{"compound": "AgNa4O8Pd3", "space_group": "C2/m, No. 12", "method": "r²SCAN", "net magnetization [μB/atom]": 0.00}
{"compound": "BiCdO6Pu", "space_group": "P-31c, No. 163", "method": "r2SCAN+U", "net magnetization [μB/atom]": 0.00}